DFT results

4H-SiC in P63mc, Al on Si's site next to interstitial C, 4H polytype, charge 0, spin 1/2, on the quasi-cubic site of Si, about Cs symmetry, nucleus: C with 4 Si at 1.86 to 1.90 Å, 3.02 Å from the atom with the most spin, mean of 2 alike; HSE06 hybrid DFT; A(¹³C) principal value (smallest in magnitude) 7.89 MHz; ¹³C hyperfine tensor eigenvalue with the second-largest absolute value 7.96 MHz; largest-magnitude principal value of the ¹³C hyperfine tensor 13.6 MHz; core spin-polarisation contribution to the ¹³C Fermi contact term -1.59 MHz